Relaxed structures from a DFT study of Sn on In's site next to interstitial O in In2O3 (Ia-3)

They can include metastable forms and reference structures, such as a clean host or a free molecule. Learned potentials proposed many of the starting structures, and made any amorphous part.

A periodic cell (In63O97Sn, charge -1), relaxed in DD-r2SCAN (23.2% exact exchange):
161
Lattice="-10.079 0 10.079 -10.079 0 -10.079 0 -10.079 -10.079" pbc="T T T"
O -8.874 -8.979 -16.675
O -11.6 -8.896 -16.198
In -10.054 -7.545 -15.444
In -7.557 -9.757 -15.129
O -13.558 -8.873 -14.012
O -9 -8.554 -13.936
O -11.187 -6.599 -13.912
O -6.254 -9.005 -13.593
In -14.777 -10.052 -12.6
In -7.621 -7.588 -12.631
In -12.606 -7.548 -12.591
In -10.44 -5.033 -12.598
O -11.284 -8.971 -11.637
O -8.968 -6.154 -11.644
O -3.988 -8.698 -11.261
O -14.024 -8.489 -11.269
O -11.188 -3.485 -11.265
O -8.572 -8.932 -11.182
O -6.393 -6.729 -11.234
O -11.664 -6.23 -11.171
In -10.092 -7.558 -10.422
In -2.526 -9.754 -10.081
In -12.598 -9.715 -10.073
In -7.582 -5.407 -10.091
In -12.605 -4.696 -10.078
In -4.974 -7.469 -9.828
In -15.117 -7.55 -9.734
In -10.075 -2.529 -9.742
O -16.675 -8.896 -8.982
O -6.592 -8.893 -8.974
O -13.558 -6.227 -8.978
O -8.52 -3.863 -8.977
O -11.628 -1.198 -8.978
O -1.077 -8.554 -8.868
O -11.184 -8.518 -8.882
O -8.97 -6.606 -8.879
O -14.014 -3.486 -8.889
O -3.223 -6.083 -8.692
O -13.928 -8.97 -8.523
O -3.84 -8.896 -8.53
O -16.304 -6.142 -8.525
O -6.162 -6.149 -8.531
O -11.263 -3.941 -8.517
O -8.874 -1.121 -8.524
In -5.374 -10.046 -7.587
In -17.624 -7.558 -7.553
In -12.598 -7.554 -7.558
In -7.535 -7.563 -7.573
In -14.775 -5.037 -7.558
In -9.731 -5.049 -7.556
In -12.602 -2.516 -7.566
In -7.541 -2.539 -7.577
In -10.399 -0.012 -7.558
In -2.472 -7.58 -7.5
In -4.663 -5.062 -7.522
O -8.896 -8.964 -6.59
O -11.258 -6.146 -6.579
O -16.307 -3.931 -6.602
O -6.21 -3.942 -6.604
O -13.93 -1.086 -6.629
O -1.141 -6.137 -6.535
O -14.019 -6.603 -6.28
O -16.215 -8.535 -6.245
O -6.147 -8.519 -6.22
O -3.918 -6.614 -6.163
O -3.468 -3.843 -6.158
O -8.956 -3.486 -6.236
O -11.182 -1.558 -6.239
O -6.593 -1.204 -6.16
O -11.635 -8.886 -6.143
O -18.569 -6.228 -6.138
O -8.514 -6.234 -6.143
O -13.556 -3.832 -6.149
In -15.13 -2.518 -5.373
In -5.031 -2.521 -5.391
In -10.096 -7.551 -5.344
In -12.587 -5.364 -5.05
In -12.613 -0.326 -5.06
In -7.566 -9.74 -5.044
In -2.516 -5.384 -5.025
In -17.609 -4.706 -5.013
In -7.55 -4.703 -5.043
In -15.119 -7.558 -4.718
In -5.045 -7.558 -4.682
In -10.069 -2.52 -4.715
O -13.575 -8.863 -3.914
O -16.673 -6.247 -3.906
O -6.596 -6.226 -3.93
O -11.605 -3.829 -3.942
O -1.565 -3.842 -3.934
O -6.14 -3.482 -3.858
O -3.931 -1.563 -3.864
O -14.021 -1.506 -3.886
O -8.524 -1.202 -3.937
O -8.976 -8.519 -3.843
O -11.215 -6.587 -3.791
O -16.216 -3.495 -3.842
O -13.949 -6.101 -3.634
O -6.237 -8.969 -3.481
O -3.851 -6.132 -3.463
O -18.978 -3.932 -3.485
O -8.88 -3.938 -3.484
O -11.263 -1.083 -3.51
In -12.582 -2.448 -2.557
In -9.771 -10.059 -2.512
In -7.557 -7.559 -2.517
In -10.397 -5.041 -2.518
In -5.384 -5.042 -2.513
In -17.625 -2.543 -2.528
In -7.561 -2.527 -2.519
In -2.523 -2.525 -2.518
In -9.751 -0.015 -2.509
In -4.718 -0.029 -2.547
In -12.756 -7.413 -2.365
In -15.385 -5.14 -2.392
O -13.932 -3.706 -1.654
O -8.846 -6.143 -1.565
O -3.855 -3.945 -1.557
O -16.319 -1.093 -1.571
O -6.248 -1.121 -1.561
O -11.3 -8.912 -1.545
O -6.141 -6.598 -1.187
O -11.297 -3.522 -1.154
O -19.055 -1.562 -1.195
O -9.007 -1.602 -1.196
O -8.524 -8.9 -1.107
O -16.661 -3.88 -1.097
O -6.597 -3.853 -1.104
O -3.471 -1.248 -1.096
O -13.555 -1.107 -1.12
O -11.468 -6.153 -0.989
O -14.018 -6.088 -1.006
In -15.116 -2.479 -0.385
In -10.05 -7.578 -0.315
In -5.042 -2.524 -0.34
Sn -12.735 -4.791 -0.099
In -7.557 -5.382 0.003
In -17.639 -0.349 -0.008
In -7.563 -0.338 0.005
In -10.11 -2.546 0.337
O -8.535 -3.855 1.105
O -13.967 -3.521 1.079
O -11.639 -1.189 1.108
O -8.956 -6.603 1.205
O -16.204 -1.567 1.18
O -6.148 -1.562 1.186
O -11.307 -3.98 1.487
O -8.901 -1.117 1.551
In -9.749 -5.041 2.514
In -12.585 -2.54 2.494
In -7.562 -2.519 2.521
In -15.453 -0.004 2.51
In -10.416 -0.001 2.527
O -13.921 -1.117 3.463
O -8.976 -3.489 3.847
O -11.191 -1.56 3.85
O -6.595 -1.182 3.923
In -12.607 -0.314 5.052
In -10.074 -2.515 5.38
O -8.529 -1.182 6.152
O -11.276 -1.1 6.6

A periodic cell (In63O97Sn, charge +2, net moment 1 μB), relaxed in r2SCAN:
161
Lattice="-10.1569 0 10.1569 -10.1569 0 -10.1569 0 -10.1569 -10.1569" pbc="T T T"
O -8.953 -9.04 -16.815
O -11.725 -8.953 -16.355
In -10.156 -7.613 -15.591
In -7.624 -9.821 -15.247
O -13.667 -8.959 -14.116
O -9.039 -8.581 -14.048
O -11.275 -6.651 -14.045
O -6.259 -9.058 -13.685
In -9.807 -10.155 -12.706
In -12.709 -7.61 -12.712
In -7.569 -7.611 -12.743
In -10.517 -5.041 -12.731
O -8.891 -6.112 -11.817
O -11.342 -9.036 -11.663
O -14.128 -8.588 -11.359
O -3.967 -8.591 -11.364
O -6.181 -6.643 -11.36
O -11.279 -3.498 -11.356
O -8.54 -8.94 -11.342
O -11.719 -6.246 -11.326
In -10.052 -7.507 -10.738
In -12.77 -9.833 -10.2
In -2.542 -9.817 -10.153
In -7.584 -5.401 -10.162
In -12.7 -4.739 -10.156
In -15.251 -7.603 -9.821
In -5.076 -7.617 -9.819
In -10.162 -2.54 -9.812
O -11.473 -8.171 -9.099
O -16.79 -8.959 -9.043
O -6.681 -8.961 -9.035
O -1.124 -8.59 -8.96
O -9.053 -6.64 -9.025
O -13.671 -6.286 -9.023
O -3.511 -6.268 -9.041
O -8.598 -3.899 -9.04
O -14.124 -3.498 -8.96
O -11.726 -1.201 -9.038
O -10.296 -8.838 -8.88
O -14.018 -9.052 -8.585
O -3.902 -9.038 -8.594
O -16.436 -6.186 -8.59
O -6.283 -6.205 -8.59
O -11.366 -3.977 -8.585
O -8.959 -1.13 -8.58
In -17.772 -7.611 -7.616
In -7.627 -7.627 -7.637
In -2.542 -7.62 -7.622
In -9.844 -5.101 -7.63
In -4.745 -5.092 -7.614
In -14.904 -5.046 -7.634
In -7.629 -2.556 -7.614
In -12.693 -2.532 -7.614
In -10.499 0.001 -7.619
In -12.857 -7.607 -7.482
O -1.205 -6.178 -6.661
O -8.985 -9.162 -6.586
O -11.385 -6.26 -6.636
O -16.423 -3.967 -6.632
O -6.29 -3.98 -6.648
O -14.036 -1.111 -6.644
O -11.693 -9.073 -6.328
O -16.337 -8.595 -6.284
O -6.229 -8.586 -6.276
O -3.969 -6.655 -6.281
O -9.058 -3.55 -6.276
O -11.266 -1.568 -6.268
O -14.184 -6.598 -6.231
O -18.743 -6.269 -6.191
O -8.612 -6.325 -6.232
O -13.654 -3.878 -6.194
O -3.522 -3.879 -6.192
O -6.652 -1.212 -6.194
In -10.157 -7.623 -5.401
In -5.1 -2.555 -5.413
In -15.22 -2.538 -5.411
In -2.546 -5.428 -5.086
In -7.634 -4.752 -5.083
In -17.768 -4.735 -5.074
In -12.688 -0.336 -5.08
In -7.578 -9.834 -5.031
In -12.704 -5.4 -5.048
In -15.247 -7.625 -4.716
In -5.089 -7.611 -4.741
In -10.153 -2.54 -4.734
O -13.638 -8.944 -3.992
O -16.783 -6.268 -3.975
O -6.669 -6.281 -3.973
O -1.583 -3.869 -3.976
O -8.586 -1.201 -3.95
O -9.042 -8.592 -3.88
O -11.275 -6.654 -3.884
O -11.717 -3.879 -3.949
O -16.345 -3.505 -3.875
O -6.208 -3.518 -3.88
O -14.11 -1.566 -3.871
O -3.979 -1.576 -3.873
O -6.27 -9.03 -3.498
O -14.029 -6.198 -3.494
O -3.893 -6.192 -3.516
O -19.102 -3.956 -3.503
O -8.962 -3.961 -3.503
O -11.353 -1.105 -3.494
In -14.898 -0.006 -2.554
In -12.693 -7.614 -2.525
In -7.625 -7.613 -2.532
In -15.564 -5.07 -2.541
In -10.495 -5.077 -2.529
In -5.431 -5.076 -2.543
In -17.762 -2.534 -2.528
In -12.691 -2.544 -2.545
In -7.619 -2.542 -2.534
In -2.551 -2.541 -2.527
In -4.734 -0.002 -2.532
O -11.358 -9.04 -1.567
O -8.962 -6.195 -1.564
O -14.03 -3.956 -1.568
O -3.887 -3.97 -1.564
O -16.423 -1.109 -1.563
O -6.28 -1.114 -1.571
O -6.196 -6.643 -1.204
O -11.271 -3.489 -1.182
O -19.194 -1.572 -1.192
O -8.587 -8.958 -1.109
O -11.721 -6.264 -1.113
O -16.792 -3.872 -1.115
O -6.658 -3.877 -1.112
O -9.037 -1.538 -1.148
O -13.658 -1.223 -1.1
O -3.515 -1.198 -1.113
In -10.158 -7.618 -0.334
In -15.247 -2.545 -0.342
In -5.088 -2.539 -0.344
In -7.625 -5.42 0
In -12.7 -4.733 -0.002
In -17.777 -0.344 0.007
In -7.61 -0.326 -0.016
In -10.146 -2.549 0.346
O -8.589 -3.874 1.123
O -9.047 -6.637 1.205
O -14.126 -3.506 1.196
O -16.355 -1.577 1.204
O -6.227 -1.562 1.193
O -11.686 -1.018 1.244
O -11.36 -3.891 1.579
O -8.992 -1.148 1.666
In -9.817 -5.066 2.548
In -12.748 -2.55 2.536
In -15.596 -0.014 2.54
In -5.427 -0.002 2.547
In -7.582 -2.573 2.554
Sn -10.42 -0.197 2.74
O -14.028 -1.116 3.517
O -9.038 -3.498 3.892
O -11.247 -1.623 3.906
O -6.638 -1.205 3.973
In -12.733 -0.368 5.112
In -10.128 -2.565 5.477
O -8.585 -1.196 6.215
O -11.358 -1.115 6.633
In -9.818 0 7.634
